[SOGGA] trigonal Zr3W3Al2C4 (P3m1, No. 156), Ti incorporated on the Zr sublattice (Ti_Zr) (site 2 of 3), 1/12 substitution: electronic DOS in a window of about ±0.4 eV centered on the Fermi energy = 0.423 states/eV per atom
[PBEsol] cubic ErAuCu4 (F-43m, No. 216), Lu incorporated on the Er sublattice (Lu_Er), 1/4 substitution: electronic DOS in a window of about ±0.4 eV centered on the Fermi energy = 1.014 states/eV per atom, electron spin polarization in an energy window around EF = -53.24 %, net magnetic moment of the simulation cell (spin only) = 7.489 Bohr magnetons, max. atomic spin moment ms = 2.604 Bohr magnetons
[r2SCAN+D3(BJ)-ATM] orthorhombic Ta2Nb2W5 (Immm, No. 71): electronic DOS in a window of about ±0.4 eV centered on the Fermi energy = 0.634 states/eV per atom, Nb4W5–Ta4W5 mixing energy (I4/mmm endmembers as reference) = 0.853 meV/atom
[LDA] tetragonal CaMg2Au2 (I4/mmm, No. 139), In incorporated on the Mg sublattice (In_Mg), 1/10 substitution: electronic DOS in a window of about ±0.4 eV centered on the Fermi energy = 0.451 states/eV per atom
[HSE06] Sr3Ga2GeSi (C2): electronic DOS in a window of about ±0.4 eV centered on the Fermi energy = 0.233 states/eV per atom
[PBEsol] rhombohedral Ti4MoC4N (R-3m, No. 166), W incorporated on the Mo sublattice (W_Mo), 1/4 substitution: electronic DOS in a window of about ±0.4 eV centered on the Fermi energy = 0.327 states/eV per atom
[HSE03] monoclinic Sr2PdAg (P2_1/m, No. 11): electronic DOS in a window of about ±0.4 eV centered on the Fermi energy = 0.432 states/eV per atom
[HSE06] Ba4GeP (Fddd), neutral P vacancy, 24-atom cell: electronic DOS in a window of about ±0.4 eV centered on the Fermi energy = 0.543 states/eV per atom
[HSE06] orthorhombic W2SiC (Pmm2, No. 25): electronic DOS in a window of about ±0.4 eV centered on the Fermi energy = 0.343 states/eV per atom
[r2SCAN] CaAu7 (Fm-3m), neutral Ca vacancy, 32-atom cell: electronic DOS in a window of about ±0.4 eV centered on the Fermi energy = 0.335 states/eV per atom
[PBEsol] trigonal VNbCSn (P-3m1, No. 164), Mo incorporated on the vanadium sublattice (Mo_V), 1/8 substitution: electronic DOS in a window of about ±0.4 eV centered on the Fermi energy = 0.643 states/eV per atom
[PBEsol] orthorhombic Hf3Co2Ni2Si5 (Pmm2, No. 25), neutral H at an interstitial site (H_i), simulation box of 24 atoms: electronic DOS in a window of about ±0.4 eV centered on the Fermi energy = 0.489 states/eV per atom
[r2SCAN+SOC] monoclinic La2Ru2Zn (C2/m, No. 12): electronic DOS in a window of about ±0.4 eV centered on the Fermi energy = 0.677 states/eV per atom
[HSE06] V5RuGa2 (P-4m2), neutral Ga-on-V antisite (site 1 of 2), 32-atom cell: electronic DOS in a window of about ±0.4 eV centered on the Fermi energy = 0.513 states/eV per atom
[PBEsol] Mg4Rh5Zn (P4/mmm), neutral Mg vacancy (8-fold site), 40-atom cell: electronic DOS in a window of about ±0.4 eV centered on the Fermi energy = 0.916 states/eV per atom
[PBEsol] monoclinic HfZr2TaSe8 (C2/m, No. 12), neutral Zr self-interstitial (Zr_i), simulation box of 24 atoms: electronic DOS in a window of about ±0.4 eV centered on the Fermi energy = 0.399 states/eV per atom
[r2SCAN] NaAuGe (Imm2), Pd substituting for Au, 1 in 8: electronic DOS in a window of about ±0.4 eV centered on the Fermi energy = 0.305 states/eV per atom
[r2SCAN] orthorhombic Ag2Cu7Al3 (Imm2, No. 44), neutral Cu monovacancy (V_Cu) (site 2 of 4), simulation box of 36 atoms: electronic DOS in a window of about ±0.4 eV centered on the Fermi energy = 0.259 states/eV per atom
[r2SCAN] orthorhombic MoReS2Te2 (Imm2, No. 44): electronic DOS in a window of about ±0.4 eV centered on the Fermi energy = 0.414 states/eV per atom
[SCAN+rVV10] TiMo3S4Se4 (P3m1): electronic DOS in a window of about ±0.4 eV centered on the Fermi energy = 0.125 states/eV per atom
[r2SCAN+rVV10] rhombohedral Nb3Ti5C8 (R3m, No. 160), B incorporated on the C sublattice (B_C) (site 2 of 8), 4.17% B doping: electronic DOS in a window of about ±0.4 eV centered on the Fermi energy = 0.247 states/eV per atom
[PBEsol] SrMg2InGe (I4mm), Au substituting for Mg, 1 in 10: electronic DOS in a window of about ±0.4 eV centered on the Fermi energy = 0.268 states/eV per atom
[r2SCAN] monoclinic Hf6ZrNbN8 (Cm, No. 8), neutral antisite Zr on the Hf sublattice (Zr_Hf) (site 2 of 6), simulation box of 48 atoms: electronic DOS in a window of about ±0.4 eV centered on the Fermi energy = 0.313 states/eV per atom
[HSE06] trigonal Hf6PtSe2 (P31m, No. 157), I incorporated on the Se sublattice (I_Se), 1/12 substitution: electronic DOS in a window of about ±0.4 eV centered on the Fermi energy = 0.452 states/eV per atom
[PBEsol] monoclinic Hf5Zr2C3N4 (Cm, No. 8), Bi incorporated on the Zr sublattice (Bi_Zr) (next to 3 C and 3 N), 1/6 substitution: electronic DOS in a window of about ±0.4 eV centered on the Fermi energy = 0.227 states/eV per atom
[r2SCAN] triclinic Mg3YCu8 (P1, No. 1): electronic DOS in a window of about ±0.4 eV centered on the Fermi energy = 0.443 states/eV per atom
[PBEsol] tetragonal RuCoAl2 (P4mm, No. 99), Au incorporated on the Co sublattice (Au_Co) (site 3 of 3), 1/12 substitution: electronic DOS in a window of about ±0.4 eV centered on the Fermi energy = 0.579 states/eV per atom
[PBEsol] monoclinic La2Pt2NiPd7 (C2/m, No. 12): electronic DOS in a window of about ±0.4 eV centered on the Fermi energy = 0.787 states/eV per atom, VRH shear modulus G = 60.66 GPa, VRH-averaged elastic modulus E = 161.7 GPa, Γ-point frequency of the computational cell's topmost phonon branch = 277.1 1/cm, LaPtPd4–LaPtNi4 mixing energy (Cmmm endmembers as reference) = 2.904 meV/atom, Poisson's ratio νH in the Hill approximation = 0.332
[r2SCAN] trigonal HfTiN2 (P-3m1, No. 164), Ta incorporated on the Hf sublattice (Ta_Hf) (site 2 of 2), 11.1% Ta doping: electronic DOS in a window of about ±0.4 eV centered on the Fermi energy = 0.363 states/eV per atom
[PBEsol] tetragonal YMo2Si2C (P4/mmm, No. 123), Ga incorporated on the Si sublattice (Ga_Si), 1/16 substitution: electronic DOS in a window of about ±0.4 eV centered on the Fermi energy = 0.525 states/eV per atom
[PBEsol] orthorhombic Ti8SnGeN4O2 (Imm2, No. 44): electronic DOS in a window of about ±0.4 eV centered on the Fermi energy = 0.502 states/eV per atom, VRH shear modulus G = 108.1 GPa, VRH-averaged elastic modulus E = 274.8 GPa, Γ-point frequency of the computational cell's topmost phonon branch = 656.9 1/cm, Ti4SnN2O–Ti4GeN2O mixing energy (P-6m2 endmembers as reference) = 3.794 meV/atom, Poisson's ratio νH in the Hill approximation = 0.271
[PBEsol] CrAu2 (I4/mmm): electronic DOS in a window of about ±0.4 eV centered on the Fermi energy = 0.688 states/eV per atom, max. atomic spin moment ms = 3.342 Bohr magnetons